First-principles data

We ran HSEsol on LiCuO2 (space group I41/a) and found that its net magnetic moment μ is 0.00 Bohr magnetons per atom.
When NaTlO (space group P4/nmm) is calculated with HSE06, the net magnetic moment μ is 0.00 Bohr magnetons per atom.
When RbLa2AsS2 (space group No. 164) is calculated with r2SCAN+rVV10, the net magnetic moment μ is 0.00 Bohr magnetons per atom.
When Ag5AsS4 (space group Cmc21) is calculated with PBE, the net magnetic moment μ is 0.00 Bohr magnetons per atom.